Calculated properties

1. Fe7Pb [No. 139]: SCAN near-Fermi-level density of states (DOS, window half-width ≈ 0.2 eV) 0.584 states/eV per atom, spin polarization near the Fermi level -39.23 %, maximum local spin moment 2.735 Bohr magnetons
2. LuAgP2 [No. 129], on the lattice of LuCuP2: PBEsol near-Fermi-level density of states (DOS, window half-width ≈ 0.2 eV) 0.278 states/eV per atom
3. Pt2In [No. 194], at 10 GPa: r²SCAN+SOC near-Fermi-level density of states (DOS, window half-width ≈ 0.2 eV) 0.276 states/eV per atom
4. Cr2Rh2C [No. 166]: PBEsol near-Fermi-level density of states (DOS, window half-width ≈ 0.2 eV) 0.875 states/eV per atom
5. W2CoAg4Cu [P4/mmm], on the lattice of W2CoPt4Cu: PBEsol near-Fermi-level density of states (DOS, window half-width ≈ 0.2 eV) 1.074 states/eV per atom, spin polarization near the Fermi level -23.13 %, maximum local spin moment 1.726 Bohr magnetons
6. Ti2BiAs [No. 166]: SCAN+rVV10 near-Fermi-level density of states (DOS, window half-width ≈ 0.2 eV) 0.616 states/eV per atom, ⟨v_F⟩ 2.762 10⁵ m/s
7. NbWTe4, ultrathin sheet: LDA near-Fermi-level density of states (DOS, window half-width ≈ 0.2 eV) 0.717 states/eV per atom
8. Cr2Ta2C3 [C2/m]: BLYP near-Fermi-level density of states (DOS, window half-width ≈ 0.2 eV) 0.501 states/eV per atom
9. L12 PtNi3 [No. 221], +2% biaxial strain in the (111) plane: r²SCAN near-Fermi-level density of states (DOS, window half-width ≈ 0.2 eV) 1.162 states/eV per atom, ⟨v_F⟩ 3.005 10⁵ m/s, spin polarization near the Fermi level -74.26 %, maximum local spin moment 0.931 Bohr magnetons
10. LaAu2Li2 [I4/mmm], -1.6% biaxial strain in the (001) plane: PBEsol near-Fermi-level density of states (DOS, window half-width ≈ 0.2 eV) 0.478 states/eV per atom, ΔE vs. the undeformed cell 3.075 meV/atom, average in-plane normal stress (+ tensile, − compressive) -1.565 GPa
11. La2Au6Al [P-3m1], -1.6% uniaxial strain along [0001]: PBEsol near-Fermi-level density of states (DOS, window half-width ≈ 0.2 eV) 0.430 states/eV per atom, σ (uniaxial, tension positive) -1.025 GPa
12. B11 TiAg [No. 129]: PBEsol near-Fermi-level density of states (DOS, window half-width ≈ 0.2 eV) 0.477 states/eV per atom
13. La3IrNi2Pb3 [No. 189]: BLYP near-Fermi-level density of states (DOS, window half-width ≈ 0.2 eV) 0.514 states/eV per atom
14. Al3CoNi [P3m1], on the lattice of Al3NiPt: PBEsol near-Fermi-level density of states (DOS, window half-width ≈ 0.2 eV) 0.625 states/eV per atom, G_VRH 69.72 GPa, aggregate Young's modulus Y (VRH) 167.9 GPa, elastic stiffness c11 183.6 GPa, elastic stiffness c12 55.67 GPa, elastic stiffness c13 41.85 GPa
15. NdIrSb [No. 109]: MS-B86bl near-Fermi-level density of states (DOS, window half-width ≈ 0.2 eV) 0.662 states/eV per atom, spin polarization near the Fermi level 31.66 %, maximum local spin moment 2.806 Bohr magnetons
16. BaIr2BAs [No. 107], +5.4% shear strain between [110] and [001]: r²SCAN near-Fermi-level density of states (DOS, window half-width ≈ 0.2 eV) 0.274 states/eV per atom, ΔE vs. the undeformed cell 7.039 meV/atom, stress in shear 2.136 GPa
17. Sc4FeCo3 [No. 123]: PBEsol (remark: doubtful) near-Fermi-level density of states (DOS, window half-width ≈ 0.2 eV) 0.663 states/eV per atom
18. Hf2V3N5 [No. 187], on the lattice of Nb2V3N5: PBEsol near-Fermi-level density of states (DOS, window half-width ≈ 0.2 eV) 0.374 states/eV per atom
19. Sc5RhAu4 [No. 123]: r²SCAN near-Fermi-level density of states (DOS, window half-width ≈ 0.2 eV) 0.609 states/eV per atom
20. TaNb3As2P2 [No. 5], +3% biaxial strain in the (001) plane: LDA near-Fermi-level density of states (DOS, window half-width ≈ 0.2 eV) 0.189 states/eV per atom
21. Y3GaSe2 [No. 71]: OFR2 near-Fermi-level density of states (DOS, window half-width ≈ 0.2 eV) 0.225 states/eV per atom
22. PdIn [Pm-3m]: r²SCAN near-Fermi-level density of states (DOS, window half-width ≈ 0.2 eV) 0.310 states/eV per atom, ⟨v_F⟩ 11.15 10⁵ m/s, G_VRH 33.96 GPa, aggregate Young's modulus Y (VRH) 93.85 GPa, elastic stiffness c11 153.7 GPa, elastic stiffness c12 121.4 GPa
23. PtCd4 [Ccce]: r²SCAN near-Fermi-level density of states (DOS, window half-width ≈ 0.2 eV) 0.392 states/eV per atom
24. La3NiN3 [P4/mmm]: vdW-DF-C09 near-Fermi-level density of states (DOS, window half-width ≈ 0.2 eV) 0.374 states/eV per atom